Calculated properties

crystal	space group	system	theory	remark	result
B2Al5As4Bi3	R3m	at 4 GPa	PET-OMAD-S (machine-learned potential)	-	volume per atom 22.1 Å3/atom
C6H4F8N2O6	P-1	+0.8% biaxial strain in the (100) plane	r2SCAN+rVV10	-	strain energy per atom 0.110 meV/atom; mean in-plane stress σ∥ (positive = tensile) 0.220 GPa
monoclinic Ba2Pd2SeS3	No. 6	-	DFT-r2SCAN	-	cell length a 6.371 Å; unit-cell parameter b 5.693 Å; cell length c 6.455 Å; crystallographic density Dx 5.180 g cm⁻³; mean nearest-neighbour distance 2.583 Å
rhombohedral ordered In0.25Ga0.75Se	No. 160	lattice fixed to that of InGa3S4	HSE06+D3	-	computed electronic band gap 1.77 eV
orthorhombic IrPtRh4Ni2Al8	No. 44	uniaxially strained by -4.5% along [001]	BEEF-vdW	-	average DOS within approximately ±0.4 eV of the Fermi level 0.370 states/eV per atom
tetragonal Sn4Ta4TeSe3	No. 107	-2% equibiaxial strain in (001)	rVV10	-	average DOS within approximately ±0.4 eV of the Fermi level 0.478 states/eV per atom; mean in-plane stress σ∥ (positive = tensile) -3.055 GPa
rhombohedral PdNi2Ge4	No. 166	-	PET-OMat-S (machine-learned potential)	-	formation enthalpy -0.27 eV per atom
orthorhombic SnSi5	No. 21	lattice fixed to that of GeSi5	PBEsol0	-	computed min. direct gap 1.412 eV
tetragonal EuIr2Sb2	No. 139	lattice fixed to that of EuNi2Sb2	PBEsol+SOC	-	average DOS within approximately ±0.2 eV of the Fermi level 1.260 states/eV per atom; largest local magnetic moment (spin contribution) 6.474 μB; maximum absolute local orbital moment 0.328 μB
monoclinic Ga6PAs5	No. 5	uniaxially strained by +2% along [100]	DFT (LDA)	doubtful: the gap is so narrow that the bands may be inverted	effective mass of electrons 0.02 m₀
orthorhombic manganese tetraboride (MnB4)	No. 71	-	DFT-r2SCAN	-	magnetic moment per atom 0.14 Bohr magnetons per atom
AlNb4Mo5	P4/mmm	-	OFR2	-	average DOS within approximately ±0.2 eV of the Fermi level 0.817 states/eV per atom